InBiSnTe4, ultrathin sheet, in-plane strain: +1.5%, biaxial | DFT-PBE | average nearest-neighbor distance ⟨dNN⟩ 3.076 Å | thickness d from the bottommost to the topmost atom 10.80 Å | shortest In–neighbor distance in the first coordination shell 2.935 Å | longest In bond length in the first coordination shell 3.248 Å
fluorite-type CoSi2, ε_biax = +2% in the (001) plane, all other strains zero | DFT (LDA) | average nearest-neighbor distance ⟨dNN⟩ 2.319 Å | shortest Co–neighbor distance in the first coordination shell 2.319 Å | longest Co bond length in the first coordination shell 2.319 Å
cubic GaSb (#216), cell parameters taken from GaBi | DFT-PBE | average nearest-neighbor distance ⟨dNN⟩ 2.794 Å | mean bond length between the Sb site and its 4 nearest neighbours 2.794 Å
tetragonal NbVLi2Se6 (#83), cell parameters taken from Li2TaNbSe6 | DFT-PBEsol | average nearest-neighbor distance ⟨dNN⟩ 2.576 Å | mean bond length between the V site and its 6 nearest neighbours 2.500 Å
LaPtBi (F-43m), on the lattice of LuPtBi | DFT-PBEsol | average nearest-neighbor distance ⟨dNN⟩ 2.850 Å | mean bond length between the La site and its 4 nearest neighbours 2.850 Å
Zr2Ti2VN5 (R-3m), +1.6% biaxial strain in the (0001) plane, other dimensions held | DFT-PBEsol | average nearest-neighbor distance ⟨dNN⟩ 2.172 Å | shortest V–neighbor distance in the first coordination shell 2.123 Å | longest V bond length in the first coordination shell 2.123 Å
tetragonal NiCoHfSi2 (#119), ε_biax = -2.4% in the (001) plane, all other strains zero | DFT (r2SCAN) | average nearest-neighbor distance ⟨dNN⟩ 2.326 Å | shortest Si–neighbor distance in the first coordination shell 2.211 Å | longest Si bond length in the first coordination shell 2.267 Å
trigonal ordered Sn0.875Si0.125 (#156), ε_biax = +1.5% in the (10-10) plane, all other strains zero | DFT (r2SCAN) | average nearest-neighbor distance ⟨dNN⟩ 2.768 Å | shortest Sn–neighbor distance in the first coordination shell 2.631 Å | longest Sn bond length in the first coordination shell 2.899 Å